| crystal | space group | case | functional | remark | result |
|---|---|---|---|---|---|
| normal Hf-O bond near the interface of a-HfO2 on a-InGaZn4O7 | - | 0.9 Å into the amorphous HfO2 from interface 1, total charge 0, reaction: Hf-O + H2 → Hf-H + H-O | RPBE | one path at one site in one model; an end point may not be fully relaxed; not checked against measurements | final-state energy, EFS, with the bare neutral site and H2 in the gas phase as the energy zero 1.84 eV |
| diamond cubic Si | Fd-3m | Al on Si's site next to a vacancy of Si, charge 0, spin 1/2, about C2h symmetry, nucleus: Si with 3 Si at 2.36 to 2.40 Å and 1 Al at 2.77 Å, with the most spin, mean of 2 alike | PBEsol on HSE06 geometries | sensitive to the k-mesh; the isotropic part lacks core polarization | isotropic HFCC of ²⁹Si -128 MHz; ²⁹Si anisotropic hyperfine parameter b (with A∥ = a + 2b) -14.4 MHz |
| isolated neutral Mn–Sb atom pair | - | lowest electronic state found, unrestricted calculation | scalar-relativistic r2SCAN | - | twice the total spin projection (2S_z) at 1.6 Å 6 |
| aqueous conversion of [Zn(C2H4NO2)(OH)(H2O)3] (octahedral, singlet, ligand bound by 1 amine N and 1 carboxyl O) to [Zn(C2H4NO2)(OH)(H2O)] (tetrahedral, singlet, ligand bound by 1 amine N and 1 carboxyl O) | - | balanced by liquid water; ligand, in any protonation state: glycinate | LC-ωPBE-D3(BJ)/SMD//B3LYP-D4 with no outer waters | not checked against measurements | change in standard Gibbs free energy at 25 °C -27.3 kJ mol⁻¹ |
| product complex of the gas-phase ligand exchange ZnCl2 + Zn(C2H5)2 → Zn(C2H5)Cl + Zn(C2H5)Cl | - | S = 0 | r2SCAN-D4//ωB97X-D3(BJ) | not checked against measurements | enthalpy minus the summed enthalpies of the isolated reactants, all at 298 K -123.0 kJ mol⁻¹ |
| Rh(PF3)2 on Rh(111) | - | - | optB88-vdW//rev-vdW-DF2 | the same calculation in rev-vdW-DF2 missed its lab check | formation energy taking Rh(s), HF(g), PH3(g) and H2(g) as the reference states -5.13 eV |
| SiH4* on the Ni-terminated δ-Ni2Si(100) surface (axes b < a < c) | - | - | rev-vdW-DF2 | this method missed its lab check on binding energies | harmonic Gibbs free energy of adsorption at 10 Pa and 200 °C -0.58 eV; harmonic Gibbs free energy of adsorption at 10 Pa and 300 °C -0.35 eV; harmonic Gibbs free energy of adsorption at 10 Pa and 400 °C -0.12 eV |
| Co(CH2CHCH)* ⟶ Co* + CH2CHCH* dissociation on the mixed Al/Co-terminated (110) facet of CoAl | - | - | RPBE//rev-vdW-DF2 | the program warned about an electronic state | reaction barrier measured from the adsorbed reactant 0.33 eV |
| gadolinium- and gallium-doped Pca2_1 ZrO2 with the two dopants on 3.12% and 3.12% of the cation sites respectively and 1.56% of the O sites vacant for charge compensation | - | zero external stress, single Zr30GdGaO63 SQS cell, concerted ferroelectric switching by O migration across the cation layers via Pbcm | r2SCAN+rVV10 | - | mean anion–cation relative displacement 0.733 Å; mean effective charge of an anion over its switching displacement -2.01 e |
| the reaction CH2C(C)CH2* → CH2CC* + CH2* on Mo/N-terminated β-Mo2N(001) | - | - | RPBE//rev-vdW-DF2 | not checked against measurements; the program warned about an electronic state | ΔEr (each adsorbed species calculated separately) 0.46 eV |
| the reaction NbCp2* → Nb(Cp)* + (Cp)* on Si-terminated NbSi2(10-12) | - | - | harmonic transition-state theory on optB88-vdW//rev-vdW-DF2 | the same calculation in rev-vdW-DF2 missed its lab check on barriers | log10(k1/s⁻¹), forward step, T = 200 °C 11.5; log10(k1/s⁻¹), forward step, T = 300 °C 11.9; log10(k1/s⁻¹), forward step, T = 400 °C 12.1; log10 of the reverse rate constant in s⁻¹ at 300 °C, per site at unit coverages 1.4 |
| gas-phase dissociation InH3(OMe2) → InH2(OMe2) + H | - | - | PBE0-D3(BJ)//ωB97X-D3(BJ) | not checked against measurements | bond dissociation energy (BDE) at 0 K 3.00 eV |
| dissociative attachment process e + LaH3 → H⁻ + LaH2 in the gas phase | - | - | r2SCAN-D4//ωB97X-D3(BJ) | not checked against measurements | 0 K thermochemical limit for the reaction 2.12 eV |
| H2SO4-promoted Si–O hydrolysis in water of Si(OSiH3)2(CH3)-OSiH3 (a cluster model of low-k organosilicate glass) | - | associative reaction path, 1 M etchant as a preformed complex, 3 added explicit waters | ωB97M-V/C-PCM//B3LYP-D4 | this method missed its lab check | Gibbs free energy of the reactant complex relative to the separated reactants at 25 °C 22.5 kJ mol⁻¹; free energy of the adduct intermediate relative to the isolated reactants at 25 °C 83.1 kJ mol⁻¹; Gibbs free energy of TS2 (Si–O bond cleavage with H transfer) relative to the separated reactants at 25 °C 80.4 kJ mol⁻¹; ΔG of the product complex vs. separated reactants (25 °C) 36.9 kJ mol⁻¹ |
| a free-standing (001) film of 2 cation layers cut from polar orthorhombic (Pca21) ZrO2 | - | polar axis c, with 1 × (F⁻ added on the positive face and O replaced by F on the negative face) per 27 Å² cell, faces named by its polarization as cut | r2SCAN+rVV10 | not checked against measurements; the film left that phase as it relaxed, and what it became depends on the search | interlayer spacing between cation layers 1 and 2 (numbered from the positively polarized surface) 2.273 Å |
| interstitial H in a stack of monoclinic HfO2(010) between TiN(001) electrodes with 7.5 more O per nm² | - | 10.9 Å from the electrode's outer plane at interface 1, in the monoclinic HfO2, 9.4×10¹³ per cm² | r2SCAN meta-GGA | one site in one model | stable charge state for EF at the electrode Fermi level 1 e; Bader electrons gained by the electrode from the defect 0.34; qB(H), the net Bader charge 0.59 e; shortest bond length of the H atom, to O 0.980 Å |